formula, symmetry, case, theory, calculated band gap [eV]
MnP-type zirconium monotelluride, -, at p = 2 GPa, DFT (PBEsol), 0.0
Zn2HgS2Te, I-4m2, at 3 GPa, hybrid DFT (HSE06), 1.5